First-principles data

crystal	system	theory	remark	result
amorphous SiO2 with 4.1 OH per nm²	tricarbonyl(cycloheptatriene)molybdenum adsorbed on a full inhibitor layer of (dimethylamino)trimethylsilane (bound by SiMe3(NMe2) + H* → SiC3H9* + C2H7N; 2.8 per nm²), 1.45 nm² cell	transition-state theory on ωB97M-V//r²SCAN+rVV10	not checked against measurements; one patch of a glass that a learned potential made; the slab has a lower form; with estimated vibrations	common logarithm of k_des in s⁻¹ for the molecularly adsorbed species leaving intact at 150 °C 11.0; common logarithm of k_des in s⁻¹ for the molecularly adsorbed species leaving intact at 250 °C 12.3
amorphous Al2O3 surface with an OH density of 7.2 nm⁻²	full inhibitor layer of 1,3-dimethylimidazol-2-ylidene (bound by IMe → IMe*), 1.11 nm² supercell, coverage of 0.9 molecules/nm²	transition-state theory on r²SCAN+rVV10	this method missed its lab check on layers' densities and losses; one more molecule would fit; one patch of a glass that a learned potential made; the slab has a lower form	common logarithm of k_des in s⁻¹ for the molecularly adsorbed species leaving intact at 150 °C -2.8; common logarithm of k_des in s⁻¹ for the molecularly adsorbed species leaving intact at 250 °C 1.2; common logarithm of k_des in s⁻¹ for the molecularly adsorbed species leaving intact at 350 °C 3.9; common logarithm of k_des in s⁻¹ for the molecularly adsorbed species leaving intact at 450 °C 5.8
Si(100)-(2×1), with one H on each dimer atom	butanal adsorbed, 1.18 nm² cell	transition-state theory on optB88-vdW//r²SCAN+rVV10	not checked against measurements	common logarithm of k_des in s⁻¹ for the molecularly adsorbed species leaving intact at 150 °C 12.1; common logarithm of k_des in s⁻¹ for the molecularly adsorbed species leaving intact at 250 °C 12.9
bare (100) face of TiN	tricarbonyl(2,3-dimethylbutadiene)ruthenium adsorbed on a full inhibitor layer of ethanol (bound by EtOH → C2H5O* + ½ H2; 6.7 per nm²), less one molecule per cell,, 1.78 nm² surface unit cell	transition-state theory on r²SCAN+rVV10	not checked against measurements; its electronic state is in doubt; with estimated vibrations	common logarithm of k_des in s⁻¹ for the molecularly adsorbed species leaving intact at 150 °C 12.3
amorphous Si3N4, surface groups: 4.3 NH2/nm² + 4.3 NH/nm²	MoO2Cl2 adsorbed on a full inhibitor layer of 1,2-ethanedithiol (bound by ethanedithiol + NH2* → C2H5S2* + NH3; 3.4 per nm²), less one molecule per cell,, 1.16 nm² surface unit cell	transition-state theory on rev-vdW-DF2//r²SCAN+rVV10	not checked against measurements; one patch of a glass that a learned potential made; the reference layer relaxed to a lower form; the slab has a lower form; with estimated vibrations	common logarithm of k_des in s⁻¹ for the molecularly adsorbed species leaving intact at 250 °C 12.4
Ru(0001) (clean surface)	HfI4 adsorbed on a full inhibitor layer of butylphosphonic acid (bound by BuPO3H2 → PC4H10O3* + ½ H2; 5.7 per nm²), less one molecule per cell,, 1.57 nm² surface unit cell	transition-state theory on optB88-vdW//r²SCAN+rVV10	not checked against measurements; the reference layer relaxed to a lower form; with estimated vibrations	common logarithm of k_des in s⁻¹ for the molecularly adsorbed species leaving intact at 150 °C 11.2; common logarithm of k_des in s⁻¹ for the molecularly adsorbed species leaving intact at 250 °C 12.4
W(110) (clean surface)	HfCl4 adsorbed on a full inhibitor layer of acetylacetone (enol) (bound by Hacac → C5H7O2* + ½ H2; 2.7 per nm²), 1.48 nm² surface unit cell	transition-state theory on optB88-vdW//r²SCAN+rVV10	not checked against measurements; with estimated vibrations	common logarithm of k_des in s⁻¹ for the molecularly adsorbed species leaving intact at 150 °C 12.1; common logarithm of k_des in s⁻¹ for the molecularly adsorbed species leaving intact at 250 °C 13.0
Cu(111) (clean surface)	tricarbonyl(2,3-dimethylbutadiene)ruthenium adsorbed on a full inhibitor layer of ethanol (bound by EtOH → C2H5O* + ½ H2; 4.7 per nm²), 1.48 nm² surface unit cell	transition-state theory on optB88-vdW//r²SCAN+rVV10	not checked against measurements; with estimated vibrations	common logarithm of k_des in s⁻¹ for the molecularly adsorbed species leaving intact at 150 °C 12.2